DFT results

[r2SCAN] asymmetric 44.4° grain boundary (1 -11 5)/(-1 -1 1) (Σ21) in bcc Mo: largest interstitial void radius (void center to nearest nucleus) = 2.17 Å
[r2SCAN] the (221)[1-10] symmetric tilt grain boundary in C11b MoSi2: largest interstitial void radius, measured to the nearest nucleus = 2.07 Å
[r2SCAN] asymmetric Σ3 (11 11 -1)/(115) tilt boundary about [1-10] in face-centred cubic iridium: largest interstitial void radius, measured to the nearest nucleus = 2.15 Å
[r2SCAN] Σ19 (32-50) twin boundary in WC-type MoP: largest interstitial void radius, measured to the nearest nucleus = 2.11 Å
[r2SCAN] (21-32) twin in hcp Ru: largest interstitial void radius, measured to the nearest nucleus = 2.03 Å
[r2SCAN] the Σ19 (116)[1-10] symmetric tilt grain boundary in CsCl-type RhAl: largest interstitial void radius, measured to the nearest nucleus = 2.11 Å
[r2SCAN] asymmetric tilt boundary between (-1 1 11) and (-7 7 5) planes of two fcc Cu grains rotated by 55.9° about [110] (remark: a lower structure may exist): largest interstitial void radius (void center to nearest nucleus) = 1.94 Å
[r2SCAN] (121) twin boundary in C54-structured TiSi2, with a the shortest axis and c the longest: largest interstitial void radius, measured to the nearest nucleus = 2.17 Å
[r2SCAN] the (22-43) twin boundary in WC-type WC: largest interstitial void radius, measured to the nearest nucleus = 2.04 Å
[r2SCAN] Σ39 (752)[-111] symmetric tilt grain boundary in bcc Ta: largest interstitial void radius, measured to the nearest nucleus = 2.05 Å
[r2SCAN] the Σ17 (530)[001] symmetric tilt grain boundary in fcc Al: largest interstitial void radius, measured to the nearest nucleus = 2.26 Å
[r2SCAN] the asymmetric 61.9° grain boundary (1 -5 5)/(-7 -1 1) (Σ17) in L12 Al3Lu (remark: may depend on the cell's size): largest interstitial void radius (void center to nearest nucleus) = 2.42 Å
[r2SCAN] Σ3 (111)[1-10] symmetric tilt grain boundary in bcc W: largest interstitial void radius, measured to the nearest nucleus = 2.16 Å
[r2SCAN] Σ55 (756)[11-2] symmetric tilt grain boundary in bcc Nb: largest interstitial void radius, measured to the nearest nucleus = 2.14 Å